Simulation summary

| crystal | symmetry | functional | net magnetization [Bohr magnetons per atom] |
|---|---|---|---|
| rock-salt MnO | Fm-3m | PBE+U | 0.00 |
| orthorhombic HfPt | #51 | DFT-PBE | 0.00 |